According to PBEsol, AlInPO$_5$ (P1, #1) has an energy of mixing from In2PO5 and Al2PO5 in the P-1 structure of -24.08 meV/atom.